Formula & Space group & System & Method & Remark & Result \\
\hline
nickel monosilicide & Pmmn & upper face (001), I parallel to the (001) plane and ⊥ [100], single grain, diffuse surfaces (p = 0), lattice parameters with a less than b & r²SCAN + a Boltzmann size-effect model & not checked against measurements; its bulk resistivity comes from a calculation that missed its lab check & ρ(295 K) of a square wire, w = h = 5 nm 41.5 uOhm cm; ρ(295 K) of a square wire, w = h = 10 nm 25.9 uOhm cm; ρ(295 K) of a square wire, w = h = 20 nm 17.9 uOhm cm \\
SrPd5 & P6/mmm & (0001)-oriented single crystal, current in the (0001) plane at 90° to [11-20], completely diffuse boundary scattering at the surfaces & r²SCAN + a Boltzmann size-effect model & not checked against measurements; its bulk resistivity comes from a calculation that missed its lab check & ρ(295 K) of a square wire, w = h = 5 nm 42.7 uOhm cm; ρ(295 K) of a square wire, w = h = 10 nm 32.3 uOhm cm; ρ(295 K) of a square wire, w = h = 20 nm 27.0 uOhm cm \\
fluorite-type PtIn2 & - & (111) surface orientation, [10-1] transport direction, no grain boundaries, purely diffuse surface scattering & r²SCAN + a Boltzmann size-effect model & not checked against measurements; its bulk resistivity comes from a calculation that missed its lab check & ρ(295 K) of a square wire, w = h = 5 nm 26.4 uOhm cm; ρ(295 K) of a square wire, w = h = 10 nm 15.8 uOhm cm; ρ(295 K) of a square wire, w = h = 20 nm 10.5 uOhm cm \\
HfCo2Si2 & I4/mmm & grain-boundary-free, perfectly rough surfaces (p = 0), orientationally averaged & PBEsol + a Boltzmann size-effect model & not checked against measurements; its bulk resistivity comes from a calculation that missed its lab check & ρ(295 K) of a square wire, w = h = 5 nm 42.5 uOhm cm; ρ(295 K) of a square wire, w = h = 10 nm 28.6 uOhm cm; ρ(295 K) of a square wire, w = h = 20 nm 21.4 uOhm cm; ρ(295 K) of a square wire, w = h = 50 nm 17.2 uOhm cm \\
CrB-type yttrium monosilicide & - & (010) surface orientation, [001] transport direction, no grain boundaries, purely diffuse surface scattering & r²SCAN + a Boltzmann size-effect model & not checked against measurements; its bulk resistivity comes from a calculation that missed its lab check & ρ(295 K) of a square wire, w = h = 5 nm 20.3 uOhm cm; ρ(295 K) of a square wire, w = h = 10 nm 16.0 uOhm cm; ρ(295 K) of a square wire, w = h = 20 nm 13.8 uOhm cm \\
CsCl-type PdIn & - & grain-boundary-free, perfectly rough surfaces (p = 0), orientationally averaged & r²SCAN + a Boltzmann size-effect model & not checked against measurements; its bulk resistivity comes from a calculation that missed its lab check & ρ(295 K) of a square wire, w = h = 5 nm 28.1 uOhm cm; ρ(295 K) of a square wire, w = h = 10 nm 19.1 uOhm cm; ρ(295 K) of a square wire, w = h = 20 nm 14.5 uOhm cm; ρ(295 K) of a square wire, w = h = 50 nm 11.8 uOhm cm \\
CuAu3 & Pm-3m & (001)-oriented single crystal, current in the (001) plane at 90° to [100], completely diffuse boundary scattering at the surfaces & r²SCAN + a Boltzmann size-effect model & not checked against measurements; its bulk resistivity comes from a calculation that missed its lab check & ρ(295 K) of a square wire, w = h = 5 nm 26.0 uOhm cm; ρ(295 K) of a square wire, w = h = 10 nm 15.4 uOhm cm; ρ(295 K) of a square wire, w = h = 20 nm 10.0 uOhm cm \\
Al & Fm-3m & (001) top surface, current in that plane and perpendicular to [110], single crystal with fully diffuse surfaces & r²SCAN + a Boltzmann size-effect model & not checked against measurements & ρ(295 K) of a square wire, w = h = 5 nm 13.1 uOhm cm; ρ(295 K) of a square wire, w = h = 10 nm 7.58 uOhm cm; ρ(295 K) of a square wire, w = h = 20 nm 4.80 uOhm cm \\
B1 lutetium monosulfide & - & (110)-oriented single crystal, current in the (110) plane at 90° to [1-10], completely diffuse boundary scattering at the surfaces & r²SCAN + a Boltzmann size-effect model & not checked against measurements; its bulk resistivity comes from a calculation that missed its lab check; the phonons aren't converged & ρ(295 K) of a square wire, w = h = 5 nm 38.9 uOhm cm; ρ(295 K) of a square wire, w = h = 10 nm 32.4 uOhm cm; ρ(295 K) of a square wire, w = h = 20 nm 29.2 uOhm cm \\
rocksalt zirconium nitride & - & (110) surface orientation, [1-10] transport direction, no grain boundaries, purely diffuse surface scattering & r²SCAN + a Boltzmann size-effect model & not checked against measurements; its bulk resistivity comes from a calculation that missed its lab check; the phonons aren't converged & ρ(295 K) of a square wire, w = h = 5 nm 27.3 uOhm cm; ρ(295 K) of a square wire, w = h = 10 nm 20.4 uOhm cm; ρ(295 K) of a square wire, w = h = 20 nm 17.1 uOhm cm \\
PdCd & P4/mmm & averaged over orientations, single crystal with fully diffuse surfaces & r²SCAN with spin–orbit coupling + a Boltzmann size-effect model & not checked against measurements; its bulk resistivity comes from a calculation that missed its lab check & ρ(295 K) of a square wire, w = h = 5 nm 28.8 uOhm cm; ρ(295 K) of a square wire, w = h = 10 nm 16.3 uOhm cm; ρ(295 K) of a square wire, w = h = 20 nm 9.98 uOhm cm; ρ(295 K) of a square wire, w = h = 50 nm 6.09 uOhm cm \\
L12 LaSn3 & Pm-3m & (110) top surface, current in that plane and perpendicular to [001], single crystal with fully diffuse surfaces & r²SCAN + a Boltzmann size-effect model & not checked against measurements; its bulk resistivity comes from a calculation that missed its lab check; the lattice has imaginary phonons at 295 K in one or more functionals & ρ(295 K) of a square wire, w = h = 5 nm 44.4 uOhm cm; ρ(295 K) of a square wire, w = h = 10 nm 35.3 uOhm cm; ρ(295 K) of a square wire, w = h = 20 nm 30.9 uOhm cm \\
Mg2Rh & I4/mmm & averaged over orientations, single crystal with fully diffuse surfaces & RPBE + a Boltzmann size-effect model & not checked against measurements; its bulk resistivity comes from a calculation that missed its lab check & ρ(295 K) of a square wire, w = h = 5 nm 33.1 uOhm cm; ρ(295 K) of a square wire, w = h = 10 nm 20.0 uOhm cm; ρ(295 K) of a square wire, w = h = 20 nm 13.3 uOhm cm; ρ(295 K) of a square wire, w = h = 50 nm 9.25 uOhm cm \\
rock-salt SnP & Fm-3m & averaged over orientations, single crystal with fully diffuse surfaces & r²SCAN with spin–orbit coupling + a Boltzmann size-effect model & not checked against measurements; its bulk resistivity comes from a calculation that missed its lab check & ρ(295 K) of a square wire, w = h = 5 nm 28.7 uOhm cm; ρ(295 K) of a square wire, w = h = 10 nm 18.7 uOhm cm; ρ(295 K) of a square wire, w = h = 20 nm 13.7 uOhm cm; ρ(295 K) of a square wire, w = h = 50 nm 10.9 uOhm cm \\
L12 PdCu3 & - & (001)-oriented single crystal, current in the (001) plane at 90° to [100], completely diffuse boundary scattering at the surfaces & r²SCAN + a Boltzmann size-effect model & not checked against measurements; its bulk resistivity comes from a calculation that missed its lab check & ρ(295 K) of a square wire, w = h = 5 nm 19.0 uOhm cm; ρ(295 K) of a square wire, w = h = 10 nm 10.8 uOhm cm; ρ(295 K) of a square wire, w = h = 20 nm 6.66 uOhm cm \\
Al2NiSc & Cmcm & (101)-oriented single crystal, current in the (101) plane at 90° to [10-1], completely diffuse boundary scattering at the surfaces & r²SCAN + a Boltzmann size-effect model & not checked against measurements; its bulk resistivity comes from a calculation that missed its lab check & ρ(295 K) of a square wire, w = h = 5 nm 39.3 uOhm cm; ρ(295 K) of a square wire, w = h = 10 nm 30.8 uOhm cm; ρ(295 K) of a square wire, w = h = 20 nm 26.1 uOhm cm \\